DFT results

r²SCAN + a Boltzmann size-effect model predicts that orthorhombic Ta3B4 (Immm) ((001) single crystal, transport along [100], fully diffuse surface scattering (p = 0)) (remark: not checked against measurements; its bulk resistivity comes from a calculation that missed its lab check) has a square-wire resistivity at 295 K and 5 nm linewidth of 24.6 μΩ-cm, a square-wire resistivity at 295 K and 10 nm linewidth of 15.8 μΩ-cm and a square-wire resistivity at 295 K and 20 nm linewidth of 11.5 μΩ-cm.
rev-vdW-DF2 gives NH2NH adsorbed on Ru(10-15) precovered with 8.9 NH per nm² (1.35 nm² cell) (remark: this method missed its lab check on clean surfaces) a formation energy (reference species: NH3(g), H2(g)) of 1.21 eV and a shift in adsorption energy vs. the clean surface (positive if weaker) of 1.27 eV.
ωB97X-D3(BJ) predicts that the gas-phase abstraction Ru(CH2CHCH2)2(cod) + H → Ru(cyclo[CH2CH2CHCHCH2CHCHCH])(CH2CHCH2)2 + H2 (cod: 1,5-cyclooctadiene) has a partial atomic charge (Hirshfeld) on Ru in product 1 of 0.39 e, a r(H-H) for the newly formed bond in product 2 of 0.76 Å and a Mayer BO (new H-H bond, product 2) of 1.00.
RPBE on rescaled r²SCAN geometries predicts that the Al–C complex, with Al substituting for Si and C sitting off-center in the Ni vacancy, in orthorhombic NiSi (Pnma) (MnP structure, 96-atom host supercell) (remark: not checked against measurements; may include binding to the vacancy beside C; the interaction reaches far, so further shells and periodic images may matter) has a binding energy (most stable structure identified, positive for attraction and negative for repulsion) of 0.257 eV.
DD-r²SCAN predicts that vanadium incorporated on the B sublattice in zinc-blende BN (overall spin moment 0 μB when the defect charge is +2, 1 μB when it is +1) has a charge-state transition level (1+/2+) referenced to the VBM of 0.52 eV and a charge-state transition level (1+/2+) under the CBM of 6.16 eV.
rev-vdW-DF2 predicts that AlH(CH3)2* → Al(CH3)2* + H*, Al/Sc-terminated Al3Sc(111), 2.5 Me-amd nm⁻² precoverage (2.03 nm² cell, Me-amd: N,N'-dimethylacetamidinate) has a d(Al–H) at the transition state for the bond being cleaved of 2.11 Å, an abs(ν_imag) at the TS, rigid slab of 398 cm^-1, a Bader charge on the adsorbate in the transition state (net) of -0.89 e and a zero-point energy contribution to the forward activation barrier of -0.05 eV.
LC-ωPBE-D3(BJ)/SMD//B3LYP-D4 with no outer waters gives the aqueous-phase ligand substitution step [Ti(PO4)(OH)3(H2O)]²⁻ + H3PO4 ⇄ [Ti(HPO4)2(OH)2(H2O)]²⁻ + H2O (ligand, in any protonation state: phosphate) (remark: not checked against measurements, and ωB97M-V/SMD's mean absolute error on binding constants is 9.3 log units) a logarithmic equilibrium constant log K at 25 °C of 14.2.
r²SCAN ΔSCF on r²SCAN+rVV10 geometries predicts that a C atom (bonded to 3 H and C; one of 4 alike) of intact adsorbed SiH3(NiPr2) on pristine (-111) facet of m-ZrO2 (0.75 nm⁻² coverage) (remark: its lab check passed, but had no case like this) has an EB(C 1s) (adsorbate-free surface E_vac = 0, calibrated to one experimental line) of 289.49 eV.
harmonic transition-state theory on rev-vdW-DF2 predicts that the Al(C2H5)3Cl + RuCl3 → Al(C2H5)2Cl + Ru(C2H5)Cl3 reaction with all species adsorbed on Al/Ru-terminated RuAl(110) (remark: this method missed its lab check on barriers; the barrier may be far too high, as the path may not begin at the reactant's lowest pose; no saddle, as the path falls straight to the products) has a log10 of the site-normalized backward rate constant in s⁻¹ at unit coverages, 300 °C of -4.1.
r²SCAN+rVV10 predicts that the etch step HCl(g) → Cl (on 1 Ga) + H (on 1 O) (HCl splitting its H-Cl bond, starting over Ga and O) on fluorinated β-Ga2O3(010) with surface densities of 2.9 nm⁻² terminal F and 8.7 nm⁻² bridging F (computational cell spanning 1.37 nm² in the surface plane) (remark: the surface is metastable, as it has a lower form; charges from the smooth valence density) has a total Bader charge Q of the gas-derived atoms in the TS structure of 0.02 e and a total Bader charge of the gas-derived atoms in the adsorbed product state of 0.10 e.
r²SCAN predicts that a Ga atom (bonded to 5 O; 3.67 Å from the defect) at an O vacancy holding one H (charge -1; as H on metal; the missing O was bonded to 1 In and 2 Ga; nearest metals Ga at 1.7 Å, Ga at 1.9 Å, In at 2.2 Å, In at 3.2 Å and Ga at 3.5 Å) in amorphous In-Ga oxide (In:Ga = 1:2) (remark: such values missed their lab check; a learned potential made the glass; the structure isn't a minimum in HSE06; metals trap two of the electrons, and in HSE06 such forms are almost never as stable as charge +1) has a ⁷¹Ga C_Q of -24.2 MHz and an asymmetry parameter η of the electric field gradient tensor of 0.57.
PBEsol predicts that the band of the bend of CH bonded to two C and Ru (mixed with the C-C stretch of CH2 bonded to two C; the 4th highest in wavenumber of 7 such; one mode per cell) at the reacting site after the step Ru(chd)(CO)3 → Ru(chd)(CO)2* + CO (chd = 1,3-cyclohexadiene) on (0001) surface of β-Si3N4 bearing 6.0 NH2 and 6.0 NH per square nanometer (cell covering 1.5 square nanometres) (remark: not checked against measurements; the product may have lower forms) has an absolute IR intensity A per cell (E-field perpendicular to the surface) of 0.0 km/mol.